DFT results

Crystal  Space group  Theory  Result
CsHg2I5  R3  r²SCAN+rVV10  calculated energy band gap 1.84 eV
Ba3FeO5  I4/mcm  r²SCAN  density 5.86 g/cm³; atomization energy per atom 5.28 eV atom⁻¹